Computed values

* amorphous HfO2 surface with an F coverage of 6.7 nm⁻², top Hf atom (originally bonded to 5 F and 1 O) carrying 4 H (the surface has 4 F fewer), surface unit cell of 1.19 nm²: r²SCAN+rVV10 (remark: one patch of a glass that a learned potential made; the surface is metastable, as it has a lower form) Hf Bader charge 2.39 e, summed ligand Bader charge -2.21 e, outward atomic displacement of Hf 0.29 Å, shortest bond distance from the Hf atom to the surface 1.94 Å, remaining surface coordination of the Hf atom, ligands excluded 2
* HfF4(100) with an extra HfF4 formula unit, added Hf atom (originally bonded to 6 F) carrying 2 C2H5 (the surface has 2 F fewer), surface unit cell of 1.52 nm²: r²SCAN+rVV10 Hf Bader charge 2.52 e, summed ligand Bader charge -0.90 e, outward atomic displacement of Hf -0.09 Å, shortest bond distance from the Hf atom to the surface 2.06 Å, remaining surface coordination of the Hf atom, ligands excluded 4
* fluorinated (-111)-oriented slab of monoclinic HfO2 with 18.3 × 10¹⁴ fluorine atoms per cm², top Hf atom (originally bonded to already come out onto the surface, 6.3 Å from its site, and has 6 F) carrying 4 NMe2 (the surface has 4 F fewer), restructured surface, 1.31 nm² supercell: r²SCAN+rVV10 (remark: a state may be metastable; includes a rearrangement of the surface; the surface has many rebuilt forms, and lower ones may exist; the surface is metastable, as it has a lower form) Hf Bader charge 2.43 e, summed ligand Bader charge -2.18 e, outward atomic displacement of Hf 0.20 Å, shortest bond distance from the Hf atom to the surface 2.36 Å, remaining surface coordination of the Hf atom, ligands excluded 1
* HfF4(100), top Hf atom (originally bonded to 6 F) carrying 3 CH3COO (the surface has 3 F fewer), surface unit cell of 1.52 nm²: r²SCAN+rVV10 Hf Bader charge 2.93 e, summed ligand Bader charge -1.93 e, outward atomic displacement of Hf 0.07 Å, shortest bond distance from the Hf atom to the surface 2.07 Å, remaining surface coordination of the Hf atom, ligands excluded 5